Simulation summary

Within HSE06, trivalent Si (one dangling bond, neighbors Ge, O and Si) near the interface between SiO2 and (001)-oriented Si0.5Ge0.5 epitaxially strained to Si (d_int = 0.7 Å (in Si0.5Ge0.5, from interface #2)) (remark: one site in one model; this method failed its lab check on Si and SiC) is found to have a vertical charge transition level above the Si0.5Ge0.5 VBM (charge +1 → 0) of 0.45 eV, an E_relax after vertical transition (+1 → 0) of 0.33 eV, a vertical charge transition level above the Si0.5Ge0.5 VBM (charge 0 → +1) of -0.37 eV, an E_relax after vertical transition (0 → +1) of 0.48 eV and a ΔQ = (Σ m_i ΔR_i²)^½ between charge states +1 and 0 of 3.2 amu^½ Å. Within HSE06, a near-interface hydrogen interstitial in HfO2/SiO2/strained Si0.5Ge0.5(001) (lattice-matched in plane to Si) (6.7 Å into the Si0.5Ge0.5 from interface 1, the upper (001) face of Si0.5Ge0.5 against SiO2, bonded to 1 Ge + 1 Si at charge +1, bonded to 1 Si at charge -1) (remark: one site in one model; a metastable level; includes a wider rearrangement of the stack; its depth differs with its charge; this method missed its lab check; includes rebonding) is found to have a vertical charge transition level above the Si0.5Ge0.5 VBM (charge +1 → 0) of 0.70 eV, an E_relax after vertical transition (+1 → 0) of 0.13 eV, a vertical charge transition level above the Si0.5Ge0.5 VBM (charge 0 → +1) of 0.38 eV, an E_relax after vertical transition (0 → +1) of 0.18 eV and a ΔQ = (Σ m_i ΔR_i²)^½ between charge states +1 and 0 of 24.0 amu^½ Å. the H interstitial at the interface of coherently strained Si0.5Ge0.5 on Si(001) (4.1 Å into Si, measured from interface 1, 2 Si bonds (q = +1), 1 Si bonds (q = -1)) was studied in HSE06 (remark: one site in one model; a metastable level; this method missed its lab check), where its vertical charge transition level above the Si0.5Ge0.5 VBM (charge 0 → +1) equals 0.36 eV, its E_relax after vertical transition (0 → +1) equals 0.04 eV and its ΔQ = (Σ m_i ΔR_i²)^½ between charge states +1 and 0 equals 0.8 amu^½ Å.